Relaxed structures from a DFT study of one Ne atom on free-standing monolayer h-BN with a 13-atom hole (the three rings about one B) whose 9 rim atoms each carry one H

They can include metastable forms, forms that only their symmetry keeps from distorting, and reference structures, such as a clean host or a free molecule. Many lattices were held, and may come from another functional. Learned potentials proposed many of the starting structures, and made any amorphous part.

A sheet (41 B, 9 H, 42 N and 1 Ne atoms), relaxed in r2SCAN+rVV10:
93
Lattice="14.9898 8.6544 0 -14.9898 8.6544 0 0 0 14" pbc="T T F"
H -1.25 2.656 6.636
H 1.249 2.662 6.573
N 1.247 3.667 6.634
N -1.247 3.663 6.686
B 2.498 4.335 6.736
B 0 4.35 6.699
H -12.243 10.237 6.693
B 3.78 2.182 6.774
N 3.756 3.607 6.775
B -2.496 4.33 6.818
N 0 5.79 6.803
N 2.502 5.777 6.82
N -3.751 3.601 6.903
N 6.247 3.607 6.933
B -5 4.33 6.945
B 5.003 4.333 6.874
N -4.996 5.77 6.939
N -2.5 5.773 6.874
N 4.998 5.772 6.914
B -3.747 6.492 6.933
B -1.25 6.498 6.876
B 1.251 6.499 6.85
B 3.748 6.494 6.897
N -8.741 7.933 6.949
N 1.251 7.939 6.943
B -9.994 8.652 6.924
N -9.992 10.103 6.87
B -8.737 10.821 6.926
H -2.736 1.58 6.989
B -3.773 2.178 6.989
N -6.245 3.605 6.992
B -7.495 4.327 6.997
B 7.495 4.327 7.02
N -9.98 5.761 7.011
N -7.49 5.768 6.975
N 7.49 5.768 7.046
B -11.23 6.483 7.018
B -8.739 6.488 6.978
B -6.244 6.491 6.962
B 6.245 6.492 6.993
N -11.202 7.905 6.965
N -6.245 7.933 6.975
N -3.748 7.933 6.984
N -1.251 7.938 6.964
N 3.749 7.934 6.961
N 6.246 7.933 7.018
H -12.074 8.41 6.959
B -7.494 8.653 6.965
B -4.997 8.653 7.006
B -2.5 8.654 7.017
B 0 8.653 6.998
B 2.5 8.655 6.984
B 4.997 8.654 7.005
N -7.494 10.096 6.976
N 4.997 10.096 7.035
N 7.495 10.096 7.05
B -6.247 10.816 7.039
B 6.247 10.816 7.037
B 8.74 10.819 7.038
N 6.249 12.257 7.025
B 5.001 12.978 7.037
B 8.738 6.488 7.125
N 8.741 7.933 7.117
B 7.495 8.653 7.061
N -4.997 10.095 7.059
N -2.5 10.093 7.102
N -0.001 10.094 7.091
N 2.499 10.095 7.05
N 9.996 10.102 7.076
B -3.75 10.815 7.122
B -1.251 10.808 7.148
B 1.25 10.81 7.103
B 3.749 10.817 7.056
N -6.25 12.256 7.076
N 3.749 12.257 7.075
B 2.501 12.982 7.111
N 2.543 14.402 7.077
H 1.67 14.904 7.093
Ne 0.024 0.028 7.217
N 9.976 5.759 7.2
B 9.993 8.651 7.165
N -3.752 12.253 7.197
N -1.246 12.251 7.25
N 1.245 12.254 7.166
B -5.003 12.976 7.163
B 11.223 6.48 7.296
N 11.196 7.904 7.295
H 12.066 8.409 7.341
B 0 12.942 7.263
B -2.505 12.978 7.279
H 0.003 14.136 7.357
N -2.552 14.396 7.368
H -1.68 14.897 7.427

A sheet (41 B, 9 H, 42 N and 1 Ne atoms), relaxed in r2SCAN+rVV10:
93
Lattice="14.9898 8.6544 0 -14.9898 8.6544 0 0 0 14" pbc="T T F"
H 1.249 2.662 6.579
N 1.247 3.667 6.64
H -1.249 2.656 6.65
N -1.247 3.662 6.698
B 0 4.35 6.706
B 2.498 4.335 6.737
H -12.243 10.238 6.683
B 3.78 2.183 6.766
N 3.756 3.607 6.772
B -2.496 4.329 6.828
N 0 5.79 6.807
N 2.502 5.777 6.823
N -3.751 3.601 6.918
N 6.247 3.607 6.923
B 5.003 4.333 6.87
N -4.996 5.77 6.945
N -2.5 5.773 6.879
N 4.998 5.772 6.917
B -3.746 6.491 6.934
B -1.25 6.498 6.878
B 1.251 6.5 6.853
B 3.748 6.494 6.901
N -8.741 7.933 6.94
N 1.25 7.939 6.944
H -12.073 8.41 6.95
B -9.993 8.652 6.914
N -9.991 10.103 6.858
B -8.737 10.821 6.912
H -2.736 1.58 7.006
B -3.773 2.179 7.006
N -6.245 3.605 7.006
B -7.495 4.327 7.006
B -5 4.33 6.956
B 7.495 4.328 7.01
N -9.979 5.762 7.011
N -7.49 5.768 6.977
N 7.49 5.769 7.044
B -11.229 6.483 7.015
B -8.739 6.489 6.976
B -6.244 6.491 6.961
B 6.245 6.492 6.997
N -11.202 7.905 6.957
N -6.245 7.933 6.964
N -3.748 7.933 6.978
N -1.251 7.938 6.961
N 3.749 7.934 6.967
N 6.246 7.934 7.03
B -7.494 8.653 6.952
B -4.997 8.654 6.993
B -2.5 8.654 7.008
B 0 8.654 6.993
B 2.5 8.656 6.986
B 4.997 8.655 7.015
N -7.494 10.097 6.958
N -4.997 10.095 7.038
N 2.499 10.095 7.049
N 4.997 10.096 7.046
B -6.246 10.816 7.018
N 6.25 12.257 7.035
B 5.001 12.978 7.041
B 8.738 6.488 7.127
N 8.74 7.933 7.128
B 7.495 8.653 7.075
N -2.5 10.094 7.086
N -0.001 10.094 7.081
N 7.495 10.096 7.067
N 9.996 10.102 7.093
B -3.75 10.816 7.102
B -1.251 10.809 7.133
B 1.25 10.81 7.096
B 3.749 10.818 7.06
B 6.247 10.816 7.05
B 8.74 10.819 7.055
N -6.25 12.256 7.059
N 3.749 12.257 7.075
B -5.003 12.976 7.148
B 2.501 12.983 7.106
N 2.543 14.403 7.075
H 1.67 14.905 7.087
N 9.976 5.759 7.195
B 9.993 8.651 7.179
N -3.752 12.254 7.178
N -1.246 12.252 7.233
N 1.244 12.255 7.155
B 0 12.943 7.245
B 11.223 6.48 7.295
N 11.195 7.903 7.305
Ne -14.971 8.657 7.295
B -2.505 12.978 7.264
H 0.002 14.137 7.333
H 12.066 8.408 7.353
N -2.552 14.396 7.36
H -1.68 14.896 7.421
